{"formula": "Al11LaPd", "sg": "No. 2", "case": "neutral Al vacancy (V_{Al}) (next to 9 Al, 2 La and 1 Pd), 26-site supercell, all Δμ = 0 relative to the elemental phases", "xc": "MACE-MPA-0 (machine-learned potential)", "defect formation energy [eV]": 0.44}
{"formula": "InN7Sc5Y", "sg": "No. 8", "case": "substitutional S impurity at the N site (S_{N}) (site 3 of 7), substituted fraction x = 1/28", "xc": "r²SCAN+D3(BJ)-ATM", "remark": "doubtful: it includes the strain energy of another functional's geometry", "substitutional energy [eV]": 0.73}
{"formula": "AgCd2InS4", "sg": "No. 121", "case": "substitutional Al impurity at the In site (Al_{In}), substituted fraction x = 1/5", "xc": "DFT-LDA", "remark": "doubtful: it includes the strain energy of another functional's geometry", "substitutional energy [eV]": -1.41}
{"formula": "BaMnS4Y", "sg": "No. 11", "case": "substitutional Ca impurity at the Ba site (Ca_{Ba}), substituted fraction x = 1/4", "xc": "r2SCAN meta-GGA", "D(E) averaged from about 0.4 eV below to about 0.4 eV above E_F [states/eV per atom]": 0.221, "spin polarisation of the electronic states near the Fermi level [%]": 99.29, "M_tot per cell [μB]": 16, "largest on-site spin moment [μB]": 3.577}
{"formula": "CCo4Fe2Ge2", "case": "(101)-cut slab, approximately 12 Å thick, {111} in cubic notation, with rhodium replacing the outermost cobalt", "xc": "r2SCAN meta-GGA", "remark": "doubtful", "workfunction [eV]": 4.58}
{"formula": "La5InSe4", "sg": "I4/m", "xc": "GGA-PBEsol", "compression modulus [GPa]": 68}
{"formula": "L12 Ir3Ti", "case": "substitutional Nb impurity at the Ti site (Nb_{Ti}), substituted fraction x = 1/8", "xc": "MACE-MPA-0 (machine-learned potential)", "substitutional energy [eV]": 0.56}
{"formula": "Co2Fe4GeSi", "sg": "No. 115", "xc": "r2SCAN meta-GGA", "V/N [Å^3/atom]": 11.2}
{"formula": "Ir2TaTi5", "sg": "No. 115", "case": "neutral Ir antisite on the Ti site (Ir_{Ti}) (site 1 of 2), 32-atom host supercell", "xc": "HSE06 hybrid DFT", "D(E) averaged from about 0.4 eV below to about 0.4 eV above E_F [states/eV per atom]": 0.746}
{"formula": "Ba2AgSi", "sg": "R3m", "xc": "r²SCAN+SOC", "D(E) averaged from about 0.2 eV below to about 0.2 eV above E_F [states/eV per atom]": 0.552, "mean Fermi velocity ⟨v_F⟩ [10⁵ m/s]": 3.137}
{"formula": "Al2Au3Ga", "sg": "No. 11", "case": "neutral Ga antisite on the Al site (Ga_{Al}) (8-fold site), 24-site supercell, all Δμ = 0 relative to the elemental phases", "xc": "SevenNet-l3i5 (machine-learned potential)", "defect formation energy [eV]": 0.42}
{"formula": "AgGeInO4", "sg": "No. 82", "case": "(100) facet, 8.1-Å-thick slab", "xc": "r2SCAN meta-GGA", "calculated bandgap [eV]": 1.31}
{"formula": "beta-Cl3CrRb", "sg": "No. 12", "case": "(100) facet, 12.0-Å-thick slab", "xc": "DFT-LDA", "remark": "not the ground state", "net magnetization [Bohr magnetons per atom]": 0.80}
{"formula": "Ag2AlAsS4", "sg": "No. 1", "case": "substitutional Sn impurity at the As site (Sn_{As}), substituted fraction x = 1/4", "xc": "PBEsol+D3(BJ)", "remark": "doubtful: the moment doesn't fit the electron count, so bands are partly filled on this k-mesh", "M_tot per cell [μB]": 0.809, "largest on-site spin moment [μB]": 0.168}
{"formula": "Al6IrNi4Pt", "sg": "No. 1", "case": "substitutional Hg impurity at the Al site (Hg_{Al}) (site 4 of 6), substituted fraction x = 1/18", "xc": "GGA-PBEsol", "D(E) averaged from about 0.4 eV below to about 0.4 eV above E_F [states/eV per atom]": 0.388}
{"formula": "Cu4Si4Y3", "sg": "No. 12", "xc": "r2SCAN meta-GGA", "D(E) averaged from about 0.4 eV below to about 0.4 eV above E_F [states/eV per atom]": 0.220}
{"formula": "Ga8As5Sb3", "sg": "Pmm2", "case": "neutral Ga vacancy (site 3 of 6), 32-atom cell, from the pure elements", "xc": "r²SCAN-L", "remark": "doubtful: it includes the strain energy of another functional's geometry", "defect formation energy [eV]": 2.84}
{"formula": "AlIr2W", "case": "(110)-cut slab, thickness ~10 Å, Cu replacing the outermost Al atoms", "xc": "r2SCAN meta-GGA", "D(E) averaged from about 0.2 eV below to about 0.2 eV above E_F [states/eV per atom]": 0.548}
{"formula": "CoAl2", "sg": "P4/mmm", "case": "neutral Al-on-Co antisite, 24-atom cell", "xc": "DFT-LDA", "D(E) averaged from about 0.4 eV below to about 0.4 eV above E_F [states/eV per atom]": 0.483}
{"formula": "CuIn3Sr", "sg": "No. 107", "xc": "HSE06 hybrid DFT", "remark": "doubtful: it includes the strain energy of another functional's geometry", "formation energy per atom [eV per atom]": -0.35}
{"formula": "InSnBr3", "sg": "R3c", "case": "(11-20) surface, 8.0 Å film", "xc": "HSE06 hybrid DFT", "calculated minimum direct band gap [eV]": 2.974}
{"formula": "Na2UO3", "sg": "C2/m", "case": "(010) surface, 5.1 Å film", "xc": "rVV10+U", "largest on-site spin moment [μB]": 1.229}
{"formula": "Al3As4Ga2P", "sg": "No. 160", "case": "neutral Al antisite on the P site (Al_{P}), 70-atom host supercell", "xc": "HSE06 hybrid DFT", "calculated widest gap in the density of states around E_F [eV]": 0.770, "calculated HOMO-LUMO energy gap ΔE_HL [eV]": 0.692}
{"formula": "LaAg6Al2", "sg": "P4/mmm", "case": "neutral La vacancy, 36-atom cell, from the pure elements", "xc": "optB88-vdW", "remark": "doubtful: it includes the strain energy of another functional's geometry", "defect formation energy [eV]": 4.07}
{"formula": "yttrium selenide fluoride", "sg": "No. 11", "case": "substitutional Sb impurity at the Se site (Sb_{Se}) (site 4 of 4), substituted fraction x = 1/16", "xc": "DFT-LDA", "remark": "doubtful: it includes the strain energy of another functional's geometry", "substitutional energy [eV]": 3.60}
{"formula": "Cs2F4O2W", "sg": "No. 12", "case": "(010) facet, 12.3-Å-thick slab", "xc": "HISS", "E_vac − E_CBM [eV]": 2.51}
{"formula": "L12 FeNi3", "case": "(311) facet, 6.3-Å-thick slab", "xc": "GGA-PBEsol", "γ_surf [J/m^2]": 2.85}
{"formula": "Au4MgYZn2", "case": "(11-20)-cut slab, approximately 9 Å thick", "xc": "GGA-PBEsol", "D(E) averaged from about 0.2 eV below to about 0.2 eV above E_F [states/eV per atom]": 0.459}
{"formula": "IrSb", "sg": "P63/mmc", "case": "(11-20) surface, 8.0 Å film", "xc": "r²SCAN+SOC", "remark": "doubtful", "D(E) averaged from about 0.2 eV below to about 0.2 eV above E_F [states/eV per atom]": 0.548}
{"formula": "Ag6As5Ba2", "sg": "No. 139", "case": "neutral Ba vacancy (V_{Ba}), 26-atom host supercell", "xc": "GGA-PBEsol", "D(E) averaged from about 0.4 eV below to about 0.4 eV above E_F [states/eV per atom]": 0.293}
{"formula": "Pd2PtTe6", "sg": "No. 148", "xc": "GGA-PBEsol", "remark": "without LO-TO splitting", "top zone-centre optical mode [1/cm]": 184}
{"formula": "CoCu6Ni", "sg": "No. 160", "case": "(11-20) facet, 3.7-Å-thick slab", "xc": "r2SCAN meta-GGA", "D(E) averaged from about 0.2 eV below to about 0.2 eV above E_F [states/eV per atom]": 0.451, "spin polarisation of the electronic states near the Fermi level [%]": -27.84, "largest on-site spin moment [μB]": 2.095}